Relaxed structures from a DFT study of Sc on Ce's site in CeO2 (Fm-3m)

They can include metastable forms and reference structures, such as a clean host or a free molecule. Learned potentials proposed many of the starting structures, and made any amorphous part.

The perfect supercell (40 Ce and 80 O atoms), relaxed in HSE06:
120
Lattice="8.1564 -5.4376 -8.1564 -5.4376 -8.1564 -8.1564 -8.1564 8.1564 -5.4376" pbc="T T T"
O -4.078 -6.797 -20.391
O -1.359 -9.516 -17.672
O -4.078 -6.797 -17.672
O -1.359 -6.797 -17.672
O -6.797 -4.078 -17.672
O -4.078 -4.078 -17.672
Ce 0 -10.875 -16.313
Ce -2.719 -8.156 -16.313
Ce -5.438 -5.438 -16.313
Ce -8.156 -2.719 -16.313
Ce -2.719 -2.719 -16.313
O 1.359 -12.235 -14.953
O -1.359 -9.516 -14.953
O 1.359 -9.516 -14.953
O -4.078 -6.797 -14.953
O -1.359 -6.797 -14.953
O 1.359 -6.797 -14.953
O -6.797 -4.078 -14.953
O -4.078 -4.078 -14.953
O -1.359 -4.078 -14.953
O -9.516 -1.359 -14.953
O -6.797 -1.359 -14.953
O -4.078 -1.359 -14.953
O -1.359 -1.359 -14.953
Ce 2.719 -10.875 -13.594
Ce 0 -8.156 -13.594
Ce -2.719 -5.438 -13.594
Ce -5.438 -2.719 -13.594
Ce 0 -2.719 -13.594
Ce -8.156 0 -13.594
Ce -2.719 0 -13.594
O -1.359 -9.516 -12.235
O 1.359 -9.516 -12.235
O 4.078 -9.516 -12.235
O -4.078 -6.797 -12.235
O -1.359 -6.797 -12.235
O 1.359 -6.797 -12.235
O 4.078 -6.797 -12.235
O -6.797 -4.078 -12.235
O -4.078 -4.078 -12.235
O -1.359 -4.078 -12.235
O 1.359 -4.078 -12.235
O -9.516 -1.359 -12.235
O -6.797 -1.359 -12.235
O -4.078 -1.359 -12.235
O -1.359 -1.359 -12.235
O 1.359 -1.359 -12.235
O -12.235 1.359 -12.235
O -9.516 1.359 -12.235
O -6.797 1.359 -12.235
O -4.078 1.359 -12.235
O -1.359 1.359 -12.235
Ce -2.719 -8.156 -10.875
Ce 2.719 -8.156 -10.875
Ce -5.438 -5.438 -10.875
Ce 0 -5.438 -10.875
Ce -8.156 -2.719 -10.875
Ce -2.719 -2.719 -10.875
Ce 2.719 -2.719 -10.875
Ce -10.875 0 -10.875
Ce -5.438 0 -10.875
Ce 0 0 -10.875
Ce -8.156 2.719 -10.875
Ce -2.719 2.719 -10.875
O -4.078 -6.797 -9.516
O -1.359 -6.797 -9.516
O 1.359 -6.797 -9.516
O 4.078 -6.797 -9.516
O 6.797 -6.797 -9.516
O -6.797 -4.078 -9.516
O -4.078 -4.078 -9.516
O -1.359 -4.078 -9.516
O 1.359 -4.078 -9.516
O 4.078 -4.078 -9.516
O -6.797 -1.359 -9.516
O -4.078 -1.359 -9.516
O -1.359 -1.359 -9.516
O 1.359 -1.359 -9.516
O -9.516 1.359 -9.516
O -6.797 1.359 -9.516
O -4.078 1.359 -9.516
O -1.359 1.359 -9.516
O -9.516 4.078 -9.516
O -6.797 4.078 -9.516
O -4.078 4.078 -9.516
Ce -2.719 -5.438 -8.156
Ce 2.719 -5.438 -8.156
Ce -5.438 -2.719 -8.156
Ce 0 -2.719 -8.156
Ce -8.156 0 -8.156
Ce -2.719 0 -8.156
Ce -5.438 2.719 -8.156
Ce -8.156 5.438 -8.156
O -4.078 -4.078 -6.797
O -1.359 -4.078 -6.797
O 1.359 -4.078 -6.797
O 4.078 -4.078 -6.797
O -4.078 -1.359 -6.797
O -1.359 -1.359 -6.797
O 1.359 -1.359 -6.797
O -6.797 1.359 -6.797
O -4.078 1.359 -6.797
O -1.359 1.359 -6.797
O -6.797 4.078 -6.797
O -4.078 4.078 -6.797
O -6.797 6.797 -6.797
Ce -2.719 -2.719 -5.438
Ce 2.719 -2.719 -5.438
Ce -5.438 0 -5.438
Ce 0 0 -5.438
Ce -2.719 2.719 -5.438
Ce -5.438 5.438 -5.438
O -1.359 -1.359 -4.078
O 1.359 -1.359 -4.078
O -4.078 1.359 -4.078
O -1.359 1.359 -4.078
O -4.078 4.078 -4.078
Ce -2.719 0 -2.719
O -1.359 1.359 -1.359
Ce 0 0 0

A periodic cell (39 Ce, 80 O and 1 Sc atoms, net moment 1 μB), relaxed in HSE06:
120
Lattice="8.1564 -5.4376 -8.1564 -5.4376 -8.1564 -8.1564 -8.1564 8.1564 -5.4376" pbc="T T T"
O -4.075 -6.78 -20.372
Ce -2.716 -5.426 -19.015
O -1.359 -9.518 -17.677
O -4.099 -6.788 -17.657
O -1.371 -6.8 -17.664
O -6.795 -4.068 -17.673
O -4.062 -4.071 -17.664
Ce 0.001 -10.874 -16.312
Ce -2.717 -8.146 -16.311
Ce -5.461 -5.436 -16.314
Ce -8.177 -2.705 -16.349
Ce -2.709 -2.717 -16.315
O 1.36 -12.245 -14.959
O -1.357 -9.508 -14.957
O 1.363 -9.533 -14.952
O 1.366 -6.832 -14.964
O -6.97 -4.07 -14.956
O -4.177 -4.078 -14.951
O -1.436 -4.065 -14.952
O -6.745 -1.353 -14.96
O -3.986 -1.361 -14.956
O -1.179 -1.353 -14.952
O -4.074 -6.794 -14.949
O -1.354 -6.786 -14.939
O -9.484 -1.37 -14.942
Ce 2.721 -10.875 -13.599
Ce 0.002 -8.151 -13.599
Ce -2.733 -5.441 -13.592
Ce 0.028 -2.778 -13.581
Ce -5.453 -2.714 -13.582
Ce -8.143 0.005 -13.587
Ce -2.694 -0.003 -13.586
O 1.342 -1.345 -12.254
O -1.36 -9.526 -12.231
O 1.345 -9.516 -12.234
O 4.07 -9.513 -12.235
O -4.091 -6.797 -12.229
O -1.374 -6.808 -12.223
O 1.357 -6.796 -12.235
O 4.096 -6.795 -12.234
O -6.777 -4.084 -12.23
O -4.062 -4.077 -12.235
O -1.335 -4.091 -12.242
O 1.37 -4.068 -12.205
O -6.81 -1.364 -12.24
O -4.094 -1.36 -12.238
O -1.38 -1.373 -12.228
O -9.515 -1.342 -12.218
O -1.349 1.345 -12.238
O -12.235 1.366 -12.23
O -9.51 1.366 -12.232
O -6.788 1.358 -12.223
O -4.062 1.361 -12.235
Ce 2.732 -8.15 -10.88
Ce -2.716 -8.15 -10.869
Ce -5.442 -5.433 -10.88
Ce 0.003 -5.443 -10.869
Ce 5.439 -5.446 -10.871
Ce -8.149 -2.714 -10.87
Ce -2.72 -2.71 -10.876
Ce 2.717 -2.715 -10.865
Ce -5.434 0.023 -10.852
Ce -0.011 -0.004 -10.867
Ce -8.133 2.719 -10.857
Ce -2.735 2.714 -10.867
O -4.071 -6.81 -9.514
O -1.357 -6.805 -9.511
O 1.36 -6.792 -9.511
O 4.074 -6.801 -9.515
O 6.79 -6.791 -9.52
O -6.8 -4.068 -9.514
O -4.082 -4.079 -9.518
O -1.361 -4.082 -9.518
O 1.362 -4.073 -9.507
O 4.08 -4.081 -9.515
O -1.356 -1.359 -9.514
O 1.363 -1.353 -9.524
O -6.8 -1.339 -9.521
O -4.079 -1.344 -9.517
O -9.496 1.364 -9.511
O -6.76 1.405 -9.485
O -4.103 1.395 -9.511
O -1.379 1.367 -9.516
O -9.514 4.081 -9.511
O -6.773 4.069 -9.528
O -4.097 4.053 -9.523
Sc -5.413 2.75 -8.396
Ce 2.724 -5.435 -8.158
Ce 8.151 -5.434 -8.154
Ce -5.436 -2.721 -8.156
Ce -0.007 -2.714 -8.155
Ce -8.125 5.447 -8.195
Ce -2.713 -5.437 -8.149
Ce -8.135 0.02 -8.141
Ce -2.755 0.026 -8.143
O -6.525 3.996 -6.86
O -4.316 4.033 -6.851
O -4.074 -4.081 -6.797
O -1.357 -4.067 -6.797
O 1.363 -4.079 -6.799
O 4.077 -4.073 -6.801
O -4.085 -1.374 -6.802
O 1.352 -1.358 -6.8
O -1.368 -1.347 -6.787
O -4.069 1.325 -6.785
O -1.351 1.371 -6.797
O -6.802 6.77 -6.786
O -6.888 1.28 -6.734
Ce -5.443 0.016 -5.471
Ce -2.717 -2.716 -5.443
Ce 2.718 -2.733 -5.443
Ce -0.004 0.001 -5.446
Ce -2.766 2.669 -5.438
Ce -5.435 5.479 -5.388
O -1.333 -1.371 -4.073
O 1.368 -1.358 -4.076
O -1.383 1.349 -4.089
O -4.088 1.368 -4.072
O -4.067 4.093 -4.093
O -1.354 1.367 -1.364

A periodic cell (39 Ce, 80 O and 1 Sc atoms, charge +2, net moment 3 μB), relaxed in HSE06:
120
Lattice="8.1564 -5.4376 -8.1564 -5.4376 -8.1564 -8.1564 -8.1564 8.1564 -5.4376" pbc="T T T"
O -4.067 -6.772 -20.382
Ce -2.728 -5.41 -19.019
O -1.366 -9.506 -17.684
O -4.097 -6.785 -17.665
O -1.361 -6.773 -17.669
O -6.782 -4.064 -17.677
O -4.065 -4.064 -17.664
Ce -8.117 -2.692 -16.392
Ce 0.003 -10.858 -16.311
Ce -2.724 -8.149 -16.312
Ce -5.451 -5.432 -16.313
Ce -2.722 -2.712 -16.312
O 1.362 -12.215 -14.959
O -1.357 -9.507 -14.96
O 1.364 -9.455 -14.953
O -4.085 -6.793 -14.951
O -1.369 -6.794 -14.961
O -4.166 -4.076 -14.952
O -3.998 -1.359 -14.952
O -6.747 -1.346 -14.972
O 1.345 -6.682 -14.946
O -6.96 -4.065 -14.946
O -1.415 -4.078 -14.935
O -9.489 -1.53 -14.94
O -1.206 -1.342 -14.943
Ce 2.728 -10.852 -13.605
Ce -0.014 -8.123 -13.61
Ce -2.743 -5.452 -13.589
Ce -5.444 -2.712 -13.585
Ce -8.141 -0.014 -13.594
Ce -2.711 0.008 -13.589
Ce 2.711 -5.421 -13.541
Ce -0.072 -2.755 -13.509
O 1.334 -1.326 -12.258
O -4.064 1.362 -12.251
O -1.359 -9.507 -12.237
O 1.343 -9.519 -12.239
O 4.068 -9.507 -12.236
O -4.073 -6.808 -12.227
O -1.365 -6.805 -12.232
O 1.369 -6.793 -12.236
O 4.077 -6.783 -12.235
O -6.773 -4.095 -12.215
O -4.074 -4.08 -12.229
O -1.368 -4.088 -12.216
O 1.347 -4.084 -12.212
O -9.537 -1.351 -12.227
O -6.82 -1.373 -12.244
O -4.104 -1.361 -12.237
O -1.394 -1.371 -12.214
O -6.793 1.347 -12.249
O -12.236 1.395 -12.231
O -9.513 1.361 -12.235
O -1.346 1.36 -12.243
Ce -2.719 -8.192 -10.885
Ce 2.734 -8.149 -10.874
Ce -0.006 -5.463 -10.853
Ce -5.423 -5.446 -10.856
Ce 5.434 -5.438 -10.851
Ce -8.147 -2.715 -10.859
Ce -2.746 -2.73 -10.863
Ce -5.438 0.014 -10.882
Ce -0.009 0.008 -10.86
Ce -8.146 2.723 -10.887
Ce -2.732 2.729 -10.89
Ce 2.712 -2.718 -10.849
O -4.075 -6.878 -9.513
O -1.362 -6.876 -9.516
O 1.351 -6.793 -9.518
O 4.074 -6.796 -9.519
O 6.786 -6.776 -9.531
O -6.798 -4.056 -9.503
O -4.086 -4.107 -9.507
O -1.365 -4.111 -9.506
O 1.36 -4.072 -9.515
O 4.076 -4.067 -9.518
O -4.08 -1.368 -9.51
O -1.371 -1.352 -9.509
O 1.354 -1.356 -9.532
O -6.808 -1.344 -9.514
O -9.511 1.372 -9.508
O -6.784 1.382 -9.535
O -4.094 1.372 -9.547
O -1.372 1.363 -9.516
O -9.528 4.092 -9.517
O -6.781 4.075 -9.539
O -4.086 4.068 -9.539
Sc -5.431 2.726 -8.532
Ce 2.717 -5.435 -8.162
Ce 8.141 -5.438 -8.157
Ce -5.448 -2.686 -8.154
Ce -0.007 -2.725 -8.153
Ce -8.184 0.021 -8.199
Ce -2.706 0.014 -8.199
Ce -8.188 5.454 -8.234
Ce -2.712 -5.447 -8.146
O -6.525 3.656 -6.864
O -4.374 3.682 -6.855
O -1.365 -4.079 -6.797
O 1.357 -4.082 -6.807
O 4.078 -4.072 -6.807
O -4.078 -4.016 -6.8
O -1.365 -1.361 -6.806
O 1.356 -1.358 -6.805
O -4.083 -1.233 -6.789
O -1.36 1.353 -6.786
O -6.833 1.473 -6.779
O -4.095 1.499 -6.802
O -6.8 6.62 -6.786
Ce -2.724 -2.7 -5.453
Ce 2.721 -2.727 -5.455
Ce 0.007 -0.002 -5.456
Ce -2.666 2.686 -5.358
Ce -5.437 5.475 -5.329
O -1.348 -1.371 -4.083
O 1.355 -1.356 -4.081
O -1.357 1.35 -4.066
O -4.078 1.36 -4.065
O -4.062 4.105 -4.098
O -1.356 1.373 -1.351

A periodic cell (39 Ce, 80 O and 1 Sc atoms, charge +1, net moment 2 μB), relaxed in HSE06:
120
Lattice="8.1564 -5.4376 -8.1564 -5.4376 -8.1564 -8.1564 -8.1564 8.1564 -5.4376" pbc="T T T"
O -4.071 -6.782 -20.38
Ce -2.71 -5.422 -19.014
O -1.358 -9.52 -17.685
O -4.096 -6.795 -17.663
O -1.367 -6.8 -17.666
O -6.778 -4.069 -17.679
O -4.06 -4.081 -17.665
Ce -8.124 -2.699 -16.387
Ce 0.009 -10.875 -16.314
Ce -2.72 -8.154 -16.316
Ce -5.452 -5.441 -16.316
Ce -2.712 -2.718 -16.321
O 1.363 -12.252 -14.961
O -1.355 -9.512 -14.965
O 1.368 -9.542 -14.954
O -4.091 -6.8 -14.954
O 1.367 -6.849 -14.962
O -6.976 -4.072 -14.951
O -4.188 -4.084 -14.954
O -1.452 -4.067 -14.955
O -6.744 -1.355 -14.972
O -3.996 -1.365 -14.96
O -1.203 -1.354 -14.957
O -1.361 -6.792 -14.942
O -9.487 -1.518 -14.947
Ce 2.732 -10.869 -13.609
Ce -0.007 -8.157 -13.612
Ce -2.733 -5.451 -13.59
Ce 2.658 -5.422 -13.588
Ce 0.008 -2.783 -13.584
Ce -5.442 -2.715 -13.591
Ce -8.142 -0.017 -13.589
Ce -2.691 -0.009 -13.593
O -4.06 1.355 -12.253
O -1.352 -9.525 -12.242
O 1.349 -9.521 -12.238
O 4.075 -9.521 -12.244
O -4.078 -6.816 -12.23
O -1.371 -6.816 -12.223
O 1.356 -6.788 -12.245
O 4.082 -6.809 -12.235
O -6.765 -4.093 -12.222
O -4.056 -4.086 -12.236
O -1.338 -4.103 -12.241
O 1.372 -4.072 -12.193
O -6.812 -1.375 -12.248
O -4.093 -1.37 -12.245
O -1.375 -1.383 -12.23
O -9.523 -1.341 -12.22
O 1.352 -1.344 -12.234
O -6.79 1.341 -12.236
O -1.345 1.34 -12.242
O -12.23 1.394 -12.233
O -9.508 1.362 -12.236
Ce -2.718 -8.175 -10.879
Ce 2.743 -8.152 -10.879
Ce -0.002 -5.46 -10.864
Ce 5.436 -5.452 -10.868
Ce -5.419 -5.441 -10.861
Ce -8.15 -2.712 -10.862
Ce -2.721 -2.728 -10.887
Ce 2.721 -2.723 -10.856
Ce -5.435 0.01 -10.873
Ce -0.003 -0.01 -10.872
Ce -8.141 2.714 -10.87
Ce -2.729 2.714 -10.893
O -1.356 -6.87 -9.511
O -4.067 -6.816 -9.516
O 1.359 -6.8 -9.518
O 4.078 -6.805 -9.524
O 6.792 -6.793 -9.529
O -6.793 -4.063 -9.508
O -4.076 -4.09 -9.518
O -1.357 -4.109 -9.518
O 1.365 -4.081 -9.506
O 4.082 -4.084 -9.524
O -4.067 -1.362 -9.523
O -1.363 -1.355 -9.515
O 1.362 -1.364 -9.518
O -6.795 -1.344 -9.524
O -9.498 1.365 -9.515
O -6.766 1.386 -9.5
O -4.095 1.373 -9.547
O -1.372 1.358 -9.518
O -9.513 4.091 -9.518
O -6.769 4.06 -9.538
O -4.083 4.052 -9.527
Sc -5.418 2.72 -8.49
Ce 2.722 -5.445 -8.164
Ce -5.44 -2.707 -8.163
Ce 0.003 -2.731 -8.151
Ce -2.709 0.007 -8.204
Ce -8.136 5.44 -8.202
Ce -2.707 -5.44 -8.15
Ce -8.147 0.015 -8.143
O -4.427 3.742 -6.851
O -1.357 -4.079 -6.8
O 1.364 -4.087 -6.804
O 4.082 -4.08 -6.805
O -4.071 -4.011 -6.803
O -1.359 -1.368 -6.809
O 1.359 -1.365 -6.797
O -4.074 -1.208 -6.805
O -1.387 1.344 -6.788
O -4.168 1.566 -6.835
O -6.6 4.002 -6.819
O -6.802 6.766 -6.784
O -6.928 1.246 -6.706
Ce 0.002 -0.01 -5.452
Ce -2.713 -2.699 -5.445
Ce 2.722 -2.739 -5.449
Ce -2.687 2.687 -5.362
Ce -5.465 5.47 -5.36
O -1.34 -1.366 -4.087
O 1.367 -1.372 -4.076
O -4.068 1.351 -4.086
O -1.358 1.353 -4.073
O -4.051 4.101 -4.102
O -1.35 1.365 -1.358
Ce -0.007 0.003 -0.007

The perfect supercell (40 Ce and 80 O atoms), relaxed in DD-r2SCAN:
120
Lattice="8.1564 -5.4376 -8.1564 -5.4376 -8.1564 -8.1564 -8.1564 8.1564 -5.4376" pbc="T T T"
O -4.078 -6.797 -20.391
O -1.359 -9.516 -17.672
O -4.078 -6.797 -17.672
O -1.359 -6.797 -17.672
O -6.797 -4.078 -17.672
O -4.078 -4.078 -17.672
Ce 0 -10.875 -16.313
Ce -2.719 -8.156 -16.313
Ce -5.438 -5.438 -16.313
Ce -8.156 -2.719 -16.313
Ce -2.719 -2.719 -16.313
O 1.359 -12.235 -14.953
O -1.359 -9.516 -14.953
O 1.359 -9.516 -14.953
O -4.078 -6.797 -14.953
O -1.359 -6.797 -14.953
O 1.359 -6.797 -14.953
O -6.797 -4.078 -14.953
O -4.078 -4.078 -14.953
O -1.359 -4.078 -14.953
O -9.516 -1.359 -14.953
O -6.797 -1.359 -14.953
O -4.078 -1.359 -14.953
O -1.359 -1.359 -14.953
Ce 2.719 -10.875 -13.594
Ce 0 -8.156 -13.594
Ce -2.719 -5.438 -13.594
Ce -5.438 -2.719 -13.594
Ce 0 -2.719 -13.594
Ce -8.156 0 -13.594
Ce -2.719 0 -13.594
O -1.359 -9.516 -12.235
O 1.359 -9.516 -12.235
O 4.078 -9.516 -12.235
O -4.078 -6.797 -12.235
O -1.359 -6.797 -12.235
O 1.359 -6.797 -12.235
O 4.078 -6.797 -12.235
O -6.797 -4.078 -12.235
O -4.078 -4.078 -12.235
O -1.359 -4.078 -12.235
O 1.359 -4.078 -12.235
O -9.516 -1.359 -12.235
O -6.797 -1.359 -12.235
O -4.078 -1.359 -12.235
O -1.359 -1.359 -12.235
O 1.359 -1.359 -12.235
O -12.235 1.359 -12.235
O -9.516 1.359 -12.235
O -6.797 1.359 -12.235
O -4.078 1.359 -12.235
O -1.359 1.359 -12.235
Ce -2.719 -8.156 -10.875
Ce 2.719 -8.156 -10.875
Ce -5.438 -5.438 -10.875
Ce 0 -5.438 -10.875
Ce -8.156 -2.719 -10.875
Ce -2.719 -2.719 -10.875
Ce 2.719 -2.719 -10.875
Ce -10.875 0 -10.875
Ce -5.438 0 -10.875
Ce 0 0 -10.875
Ce -8.156 2.719 -10.875
Ce -2.719 2.719 -10.875
O -4.078 -6.797 -9.516
O -1.359 -6.797 -9.516
O 1.359 -6.797 -9.516
O 4.078 -6.797 -9.516
O 6.797 -6.797 -9.516
O -6.797 -4.078 -9.516
O -4.078 -4.078 -9.516
O -1.359 -4.078 -9.516
O 1.359 -4.078 -9.516
O 4.078 -4.078 -9.516
O -6.797 -1.359 -9.516
O -4.078 -1.359 -9.516
O -1.359 -1.359 -9.516
O 1.359 -1.359 -9.516
O -9.516 1.359 -9.516
O -6.797 1.359 -9.516
O -4.078 1.359 -9.516
O -1.359 1.359 -9.516
O -9.516 4.078 -9.516
O -6.797 4.078 -9.516
O -4.078 4.078 -9.516
Ce -2.719 -5.438 -8.156
Ce 2.719 -5.438 -8.156
Ce -5.438 -2.719 -8.156
Ce 0 -2.719 -8.156
Ce -8.156 0 -8.156
Ce -2.719 0 -8.156
Ce -5.438 2.719 -8.156
Ce -8.156 5.438 -8.156
O -4.078 -4.078 -6.797
O -1.359 -4.078 -6.797
O 1.359 -4.078 -6.797
O 4.078 -4.078 -6.797
O -4.078 -1.359 -6.797
O -1.359 -1.359 -6.797
O 1.359 -1.359 -6.797
O -6.797 1.359 -6.797
O -4.078 1.359 -6.797
O -1.359 1.359 -6.797
O -6.797 4.078 -6.797
O -4.078 4.078 -6.797
O -6.797 6.797 -6.797
Ce -2.719 -2.719 -5.438
Ce 2.719 -2.719 -5.438
Ce -5.438 0 -5.438
Ce 0 0 -5.438
Ce -2.719 2.719 -5.438
Ce -5.438 5.438 -5.438
O -1.359 -1.359 -4.078
O 1.359 -1.359 -4.078
O -4.078 1.359 -4.078
O -1.359 1.359 -4.078
O -4.078 4.078 -4.078
Ce -2.719 0 -2.719
O -1.359 1.359 -1.359
Ce 0 0 0

The perfect supercell (40 Ce and 80 O atoms), relaxed in HISS:
120
Lattice="8.1564 -5.4376 -8.1564 -5.4376 -8.1564 -8.1564 -8.1564 8.1564 -5.4376" pbc="T T T"
O -4.078 -6.797 -20.391
O -1.359 -9.516 -17.672
O -4.078 -6.797 -17.672
O -1.359 -6.797 -17.672
O -6.797 -4.078 -17.672
O -4.078 -4.078 -17.672
Ce 0 -10.875 -16.313
Ce -2.719 -8.156 -16.313
Ce -5.438 -5.438 -16.313
Ce -8.156 -2.719 -16.313
Ce -2.719 -2.719 -16.313
O 1.359 -12.235 -14.953
O -1.359 -9.516 -14.953
O 1.359 -9.516 -14.953
O -4.078 -6.797 -14.953
O -1.359 -6.797 -14.953
O 1.359 -6.797 -14.953
O -6.797 -4.078 -14.953
O -4.078 -4.078 -14.953
O -1.359 -4.078 -14.953
O -9.516 -1.359 -14.953
O -6.797 -1.359 -14.953
O -4.078 -1.359 -14.953
O -1.359 -1.359 -14.953
Ce 2.719 -10.875 -13.594
Ce 0 -8.156 -13.594
Ce -2.719 -5.438 -13.594
Ce -5.438 -2.719 -13.594
Ce 0 -2.719 -13.594
Ce -8.156 0 -13.594
Ce -2.719 0 -13.594
O -1.359 -9.516 -12.235
O 1.359 -9.516 -12.235
O 4.078 -9.516 -12.235
O -4.078 -6.797 -12.235
O -1.359 -6.797 -12.235
O 1.359 -6.797 -12.235
O 4.078 -6.797 -12.235
O -6.797 -4.078 -12.235
O -4.078 -4.078 -12.235
O -1.359 -4.078 -12.235
O 1.359 -4.078 -12.235
O -9.516 -1.359 -12.235
O -6.797 -1.359 -12.235
O -4.078 -1.359 -12.235
O -1.359 -1.359 -12.235
O 1.359 -1.359 -12.235
O -12.235 1.359 -12.235
O -9.516 1.359 -12.235
O -6.797 1.359 -12.235
O -4.078 1.359 -12.235
O -1.359 1.359 -12.235
Ce -2.719 -8.156 -10.875
Ce 2.719 -8.156 -10.875
Ce -5.438 -5.438 -10.875
Ce 0 -5.438 -10.875
Ce -8.156 -2.719 -10.875
Ce -2.719 -2.719 -10.875
Ce 2.719 -2.719 -10.875
Ce -10.875 0 -10.875
Ce -5.438 0 -10.875
Ce 0 0 -10.875
Ce -8.156 2.719 -10.875
Ce -2.719 2.719 -10.875
O -4.078 -6.797 -9.516
O -1.359 -6.797 -9.516
O 1.359 -6.797 -9.516
O 4.078 -6.797 -9.516
O 6.797 -6.797 -9.516
O -6.797 -4.078 -9.516
O -4.078 -4.078 -9.516
O -1.359 -4.078 -9.516
O 1.359 -4.078 -9.516
O 4.078 -4.078 -9.516
O -6.797 -1.359 -9.516
O -4.078 -1.359 -9.516
O -1.359 -1.359 -9.516
O 1.359 -1.359 -9.516
O -9.516 1.359 -9.516
O -6.797 1.359 -9.516
O -4.078 1.359 -9.516
O -1.359 1.359 -9.516
O -9.516 4.078 -9.516
O -6.797 4.078 -9.516
O -4.078 4.078 -9.516
Ce -2.719 -5.438 -8.156
Ce 2.719 -5.438 -8.156
Ce -5.438 -2.719 -8.156
Ce 0 -2.719 -8.156
Ce -8.156 0 -8.156
Ce -2.719 0 -8.156
Ce -5.438 2.719 -8.156
Ce -8.156 5.438 -8.156
O -4.078 -4.078 -6.797
O -1.359 -4.078 -6.797
O 1.359 -4.078 -6.797
O 4.078 -4.078 -6.797
O -4.078 -1.359 -6.797
O -1.359 -1.359 -6.797
O 1.359 -1.359 -6.797
O -6.797 1.359 -6.797
O -4.078 1.359 -6.797
O -1.359 1.359 -6.797
O -6.797 4.078 -6.797
O -4.078 4.078 -6.797
O -6.797 6.797 -6.797
Ce -2.719 -2.719 -5.438
Ce 2.719 -2.719 -5.438
Ce -5.438 0 -5.438
Ce 0 0 -5.438
Ce -2.719 2.719 -5.438
Ce -5.438 5.438 -5.438
O -1.359 -1.359 -4.078
O 1.359 -1.359 -4.078
O -4.078 1.359 -4.078
O -1.359 1.359 -4.078
O -4.078 4.078 -4.078
Ce -2.719 0 -2.719
O -1.359 1.359 -1.359
Ce 0 0 0

The perfect supercell (40 Ce and 80 O atoms), relaxed in r2SCAN:
120
Lattice="8.1564 -5.4376 -8.1564 -5.4376 -8.1564 -8.1564 -8.1564 8.1564 -5.4376" pbc="T T T"
O -4.078 -6.797 -20.391
O -1.359 -9.516 -17.672
O -4.078 -6.797 -17.672
O -1.359 -6.797 -17.672
O -6.797 -4.078 -17.672
O -4.078 -4.078 -17.672
Ce 0 -10.875 -16.313
Ce -2.719 -8.156 -16.313
Ce -5.438 -5.438 -16.313
Ce -8.156 -2.719 -16.313
Ce -2.719 -2.719 -16.313
O 1.359 -12.235 -14.953
O -1.359 -9.516 -14.953
O 1.359 -9.516 -14.953
O -4.078 -6.797 -14.953
O -1.359 -6.797 -14.953
O 1.359 -6.797 -14.953
O -6.797 -4.078 -14.953
O -4.078 -4.078 -14.953
O -1.359 -4.078 -14.953
O -9.516 -1.359 -14.953
O -6.797 -1.359 -14.953
O -4.078 -1.359 -14.953
O -1.359 -1.359 -14.953
Ce 2.719 -10.875 -13.594
Ce 0 -8.156 -13.594
Ce -2.719 -5.438 -13.594
Ce -5.438 -2.719 -13.594
Ce 0 -2.719 -13.594
Ce -8.156 0 -13.594
Ce -2.719 0 -13.594
O -1.359 -9.516 -12.235
O 1.359 -9.516 -12.235
O 4.078 -9.516 -12.235
O -4.078 -6.797 -12.235
O -1.359 -6.797 -12.235
O 1.359 -6.797 -12.235
O 4.078 -6.797 -12.235
O -6.797 -4.078 -12.235
O -4.078 -4.078 -12.235
O -1.359 -4.078 -12.235
O 1.359 -4.078 -12.235
O -9.516 -1.359 -12.235
O -6.797 -1.359 -12.235
O -4.078 -1.359 -12.235
O -1.359 -1.359 -12.235
O 1.359 -1.359 -12.235
O -12.235 1.359 -12.235
O -9.516 1.359 -12.235
O -6.797 1.359 -12.235
O -4.078 1.359 -12.235
O -1.359 1.359 -12.235
Ce -2.719 -8.156 -10.875
Ce 2.719 -8.156 -10.875
Ce -5.438 -5.438 -10.875
Ce 0 -5.438 -10.875
Ce -8.156 -2.719 -10.875
Ce -2.719 -2.719 -10.875
Ce 2.719 -2.719 -10.875
Ce -10.875 0 -10.875
Ce -5.438 0 -10.875
Ce 0 0 -10.875
Ce -8.156 2.719 -10.875
Ce -2.719 2.719 -10.875
O -4.078 -6.797 -9.516
O -1.359 -6.797 -9.516
O 1.359 -6.797 -9.516
O 4.078 -6.797 -9.516
O 6.797 -6.797 -9.516
O -6.797 -4.078 -9.516
O -4.078 -4.078 -9.516
O -1.359 -4.078 -9.516
O 1.359 -4.078 -9.516
O 4.078 -4.078 -9.516
O -6.797 -1.359 -9.516
O -4.078 -1.359 -9.516
O -1.359 -1.359 -9.516
O 1.359 -1.359 -9.516
O -9.516 1.359 -9.516
O -6.797 1.359 -9.516
O -4.078 1.359 -9.516
O -1.359 1.359 -9.516
O -9.516 4.078 -9.516
O -6.797 4.078 -9.516
O -4.078 4.078 -9.516
Ce -2.719 -5.438 -8.156
Ce 2.719 -5.438 -8.156
Ce -5.438 -2.719 -8.156
Ce 0 -2.719 -8.156
Ce -8.156 0 -8.156
Ce -2.719 0 -8.156
Ce -5.438 2.719 -8.156
Ce -8.156 5.438 -8.156
O -4.078 -4.078 -6.797
O -1.359 -4.078 -6.797
O 1.359 -4.078 -6.797
O 4.078 -4.078 -6.797
O -4.078 -1.359 -6.797
O -1.359 -1.359 -6.797
O 1.359 -1.359 -6.797
O -6.797 1.359 -6.797
O -4.078 1.359 -6.797
O -1.359 1.359 -6.797
O -6.797 4.078 -6.797
O -4.078 4.078 -6.797
O -6.797 6.797 -6.797
Ce -2.719 -2.719 -5.438
Ce 2.719 -2.719 -5.438
Ce -5.438 0 -5.438
Ce 0 0 -5.438
Ce -2.719 2.719 -5.438
Ce -5.438 5.438 -5.438
O -1.359 -1.359 -4.078
O 1.359 -1.359 -4.078
O -4.078 1.359 -4.078
O -1.359 1.359 -4.078
O -4.078 4.078 -4.078
Ce -2.719 0 -2.719
O -1.359 1.359 -1.359
Ce 0 0 0
